First-principles data

RPBE//r2SCAN+rVV10 predicts that the etch step (*O)SiF3 + CF3(g) → *O• + SiF3(CF3)(g) (CF3• breaking the last Si-O back bond, from the Si side; once the site has reacted with 1 HF) on amorphous SiO$_{2}$ (4.1 F nm⁻²) (at a site where one Si atom starts bonded to F at 1.56, F at 1.56, F at 1.57, O at 1.60 Å, 1.45 nm² cell) (remark: r2SCAN+rVV10 missed its lab check on barriers; one patch of a glass that a learned potential made; one site of one small amorphous model; semilocal DFT tends to lower or remove radicals' barriers; the surface is metastable, as it has a lower form) has an activation energy E$_{a}$, referenced to the adsorbed state of 2.36 eV, an energy of the transition state relative to the isolated reactants of 2.68 eV, an energy barrier of the back reaction from the adsorbed products of 0.24 eV and a max_(i<j) (E$_{j}$ − E$_{i}$) along the reaction path, including desorption of 2.68 eV.
rev-vdW-DF2//r2SCAN+rVV10 predicts that the etch step (*N)2SnF2 + HF(g) → (*N)SnF3···*NH (HF adding across the Sn-N back bond; once the site has reacted with 1 HF; Sn in place of the reacting Si atom; the site also has a dative bond to *NH2) on (0001)-oriented β-Si$_{3}$N$_{4}$ covered by NH$_{2}$ and NH species at respective areal densities of 6.0 and 6.0 per nm² (1.50 nm² cell) (remark: r2SCAN+rVV10 missed its lab check on barriers) has a forward barrier from the adsorbed state of 0.47 eV, an E(TS) − E(separated reactants) of -0.34 eV and a reverse barrier height of 0.39 eV.
RPBE//r2SCAN+rVV10 predicts that the reaction O-AlCl2* + H2O → O-AlCl(OH)* + HCl (co-reactant's ligand exchange; following O-H* + AlCl3 → O-AlCl2* + HCl; the grafted Al is bonded to one O and one OH of the surface) on hydroxylated h-La$_{2}$O$_{3}$(0001) with 10.0 OH/nm² (1.20 nm² cell) (remark: r2SCAN+rVV10 missed its lab check on barriers; other bonds change too; the barrier may be largely the molecule's release from another site; the saddle covers only part of the step; the saddle may be that of another motion) has an E$_{a}$ (relative to the adsorbed state) of 0.73 eV, an apparent activation energy (TS relative to the separated reactants) of 0.46 eV and a ΔE‡_overall, largest rise from any state to a subsequent one, desorption step included of 1.21 eV.
RPBE//r2SCAN+rVV10 gives the reaction SiHCl* → SiCl* + H* (decomposition of an adsorbed fragment; the group's H moves to a surface Ge atom that is bonded to its site) bridging neighbouring atoms of two dimers in one row (Si and Si) on otherwise clean Si0.5Ge0.5(001)-2×1, strained to the lattice of Si (−2.0%) (2.36 nm² cell) (remark: r2SCAN+rVV10 missed its lab check on barriers; one random arrangement of the alloy; the reference surface relaxed to a lower form) a reaction barrier of 0.87 eV and an activation energy of the reverse reaction of 0.67 eV.
RPBE//r2SCAN+rVV10 predicts that the etch step (*Ge)GeH2(OH) → *GeH + GeH(OH)(g) (GeH(OH) leaving) on H/Ge(111) at a coverage of one H on every top-layer Ge atom (1.25 nm² cell) (remark: r2SCAN+rVV10 missed its lab check on barriers) has an activation barrier of 1.52 eV and a ΔE$_{overall}$ (maximum of later-state minus earlier-state energy, incl. desorption) of 1.52 eV.
HSE06-D3(BJ)//r2SCAN+rVV10 predicts that the etch step (*Si)3SiF + Cl(g) → (*Si)2SiClF + *Si• (Cl• breaking the Si-Si back bond) on Si(111), with one F on each top Si atom (1.15 nm² cell) (remark: this method missed its lab check on barriers; a barrierless path may exist; its electronic state is in doubt; semilocal DFT tends to lower or remove radicals' barriers; the saddle may be that of another motion) has a ΔE‡ relative to the initial state of 0.38 eV and an activation energy of the reverse reaction of 0.55 eV.
r2SCAN+rVV10 predicts that the reaction SiCl4 → SiCl3* + Cl* (dissociative adsorption) on amorphous InGaZnO$_{4}$ with no terminating surface groups (1.16 nm² cell) (remark: this method missed its lab check on barriers; one patch of a glass that a learned potential made) has a forward barrier from the adsorbed state of 0.23 eV, a ΔE‡ relative to separated reactants of -0.83 eV, an activation barrier for the reverse reaction of 2.17 eV and a largest energy rise from any state to any later state along the reaction coordinate of 0.23 eV.
r2SCAN+rVV10 predicts that the reaction Ge-Se + HF → Ge-F + H-Se of one molecule with one Ge-Se bond in a-GeSe (at the bond with the lowest transition state found) (remark: barely checked against measurements; a learned potential made the glass; probably about 0.2 eV too low, to judge by coupled cluster on molecules; the attacked bond doesn't fully break) has a transition-state energy above the molecule's lowest state beside the bond of 0.57 eV.
RPBE//r2SCAN+rVV10 predicts that the reaction InMe3 → InMe2* + Me* (dissociative adsorption) on clean Al(111) (1.10 nm² cell) (remark: r2SCAN+rVV10 missed its lab check on barriers) has an E$_{a}$ (relative to the adsorbed state) of 0.12 eV, an apparent activation energy (TS relative to the separated reactants) of 0.30 eV, an activation energy of the reverse reaction of 0.52 eV and an overall barrier height, largest energy difference between any state and a later, higher one of 0.30 eV.
ωB97M-V//r2SCAN+rVV10 gives the reaction O-H* + Zn(acac)2 → O-Zn(acac)* + Hacac (first ligand exchange) on OH-covered wurtzite ZnO(0001) with 5.6 bridging OH groups per nm² (1.08 nm² cell) (remark: r2SCAN+rVV10 missed its lab check on barriers; crowded by its periodic images; the polar slab has an unscreened field) an E$_{a}$ (relative to the adsorbed state) of 1.40 eV, an apparent activation energy (TS relative to the separated reactants) of -0.88 eV and a reverse barrier (from the adsorbed state) of 0.74 eV.
RPBE//r2SCAN+rVV10 gives the etch step (*AsH)(*Br)2GaBr → the surface without it + GaBr3(g) (GaBr3 leaving; once the site has reacted with 3 HBr) on clean GaAs(110) surface (1.35 nm² cell) (remark: not checked against measurements; no saddle was found) an activation barrier of 0.18 eV.
r2SCAN+rVV10 predicts that the reaction O-H* + SiH3(NiPr2) → O-SiH3* + HNiPr2 (first ligand exchange) on hydroxylated monoclinic ZrO$_{2}$ (001) with a bridging OH density of 7.5 nm⁻² (1.07 nm² cell) (remark: this method missed its lab check on barriers; other bonds change too; the saddle may be that of another motion) has a forward barrier relative to an intermediate of 0.31 eV, a ΔE‡ relative to separated reactants of -0.64 eV, a back-reaction barrier from the surface-bound products of 0.91 eV and an effective activation barrier E$_{eff}$ (maximum height of any state above any preceding state, desorption included) of 0.78 eV.
RPBE//r2SCAN+rVV10 gives the etch step (*C)2(*CH)CH + HCl(g) → (*C)2CHCl + *CH2 (HCl breaking the C-C dimer bond) on (2×1)-reconstructed diamond(100), dimer atoms each terminated by one H (1.01 nm² cell) (remark: r2SCAN+rVV10 missed its lab check on barriers; a higher saddle may lie on the way; the saddle covers only a later part of the step) a forward barrier from the adsorbed state of 2.27 eV, an E(TS) − E(separated reactants) of 2.33 eV and a ΔE‡_overall (maximum of E$_{j}$ − E$_{i}$ with state j after state i) of 2.33 eV.
RPBE//r2SCAN+rVV10 gives the reaction H2Se(g) → SeH* + H* (dissociative adsorption; SeH goes to the In atom and H to the P atom) at two bonded surface atoms (bare In and bare P) on InP(110) clean surface (1.47 nm² cell) (remark: r2SCAN+rVV10 missed its lab check on barriers) an E$_{a}$ (relative to the adsorbed state) of 0.58 eV, an apparent activation energy (TS relative to the separated reactants) of 0.24 eV and an activation energy of the reverse reaction of 1.05 eV.
RPBE//r2SCAN+rVV10 gives the reaction Br* + H* → HBr(g) (recombinative desorption) at facing atoms of two dimer rows (Ge-Br and Sn-H) on otherwise H-passivated Ge(001)-2×1 surface (2.56 nm² cell) (remark: r2SCAN+rVV10 missed its lab check on barriers; a spin crossing wasn't calculated; a state with two lone dangling bonds may have a lower, spin-polarized form; no saddle was found) a reaction barrier of 1.73 eV.
HSE06-D3(BJ)//r2SCAN+rVV10 gives the reaction O-H* + SiH2(NMe2)2 → O-SiH2(NMe2)* + HNMe2 (first ligand exchange) on hydroxylated α-Al2O3(0001), with 15.3 bridging OH per nm² (1.37 nm² cell) (remark: r2SCAN+rVV10 missed its lab check on barriers) a forward barrier from the adsorbed state of 0.59 eV, a ΔE‡ relative to separated reactants of -0.16 eV, a back-reaction barrier from the surface-bound products of 1.24 eV and an effective activation barrier E$_{eff}$ (maximum height of any state above any preceding state, desorption included) of 0.68 eV.
r2SCAN+rVV10 gives the reaction W(CO)6 → W(CO)5* + CO* (dissociative adsorption) on bare Re(0001) (1.05 nm² cell) (remark: this method missed its lab check on barriers; a barrierless path may exist; a higher saddle may lie on the way; a lower path may exist; the saddle may be that of another motion) an E$_{a}$ (relative to the adsorbed state) of 0.20 eV, an apparent activation energy (TS relative to the separated reactants) of -3.47 eV, an activation energy of the reverse reaction of 0.21 eV and an overall barrier height, largest energy difference between any state and a later, higher one of 3.13 eV.
RPBE//r2SCAN+rVV10 gives the reaction N-AlCl2* + NH2 → N-AlCl(NH2)* + Cl (ligand's substitution by a radical; following N-H* + AlCl3 → N-AlCl2* + HCl; the grafted Al is bonded to one N and two NH2 of the surface) on NH$_{2}$/H-terminated AlN(10$\bar{1}$0) (one NH$_{2}$ per surface Al, one H per surface N) (0.93 nm² cell) (remark: not checked against measurements; a barrierless path may exist) a forward barrier from the adsorbed state of 0.62 eV, a ΔE‡ relative to separated reactants of 0.59 eV, a back-reaction barrier from the surface-bound products of 0.84 eV and an effective activation barrier E$_{eff}$ (maximum height of any state above any preceding state, desorption included) of 1.01 eV.
ωB97M-V//r2SCAN+rVV10 gives the ligand transfer F* + Si(CH3)3(NMe2) → NMe2* + SiF(CH3)3, which hands NMe2 to a top Al atom (originally bonded to 6 F) on 6-coordinate surface site on α-AlF$_{3}$(01$\bar{1}$2) (1.92 nm² cell) (remark: r2SCAN+rVV10 missed its lab check on barriers; a higher saddle may lie on the way; the barrier may be largely the molecule's release from another site) an activation energy E$_{a}$, referenced to the adsorbed state of 1.08 eV, an energy of the transition state relative to the isolated reactants of -0.48 eV, an energy barrier of the back reaction from the adsorbed products of 0.88 eV and a max_(i<j) (E$_{j}$ − E$_{i}$) along the reaction path, including desorption of 1.84 eV.